compound  space group  case  theory  remark  result  lab value
alpha-dimagnesium silicate  -  under 7.5 GPa  r²SCAN  -  first-shell Mg bond distance (max.) 2.157 Å; volume change -4.938 %  -
CdZn5SeTe5  P3m1  +0.8% (11-20) biaxial strain  vdW-DF  -  me* 0.10 m_0  -
Ni3CuBi2  P-6m2  -  r²SCAN  -  DOS within ~0.2 eV of EF 0.614 states/eV per atom  -
ordered ZrS0.5Se1.5  -  sheet  r2SCAN+rVV10  -  CBM depth below vacuum 5.17 eV  -
brizziite (sodium metaantimonate)  -  +2.4% biaxial strain parallel to (0001), zero out-of-plane strain  HSE06@PBE  -  theoretical VBM–CBM gap 3.78 eV  unstrained NaSbO3 (ilmenite, R-3): band gap 3.6 eV
ordered Sn0.125Ge0.25Si0.625  P3m1  +1.6% (0001) biaxial strain  rev-vdW-DF2  -  DOS within ~0.2 eV of EF 0.111 states/eV per atom  -
ZrNbN2  I41/amd  +2% biaxial strain in the (001) plane  LDA  doubtful  E_strained − E_unstrained 18.91 meV per atom  -
carobbiite (potassium fluoride)  -  uniaxial strain ∥ [001]: +2%  GGA-PBEsol  -  me* 0.54 m_0  -
TaSnTe4  -  sheet  RPBE+SOC  -  theoretical VBM–CBM gap 0.00 eV  -
TaNb2AsO10  Pm  uniaxial strain ∥ [010]: -2%  GGA-PBEsol  -  cell volume per atom 13.1 Å^3/atom  -
body-centered cubic nickel  -  under 10 GPa  LDA  -  DOS within ~0.2 eV of EF 1.730 states/eV per atom; Fermi-surface average of vF 3.057 10⁵ m/s  -
ordered InSe0.5S0.5  -  sheet, in-plane εxx = εyy = -2%  LAK  doubtful  E_vac − E_VBM 6.74 eV  -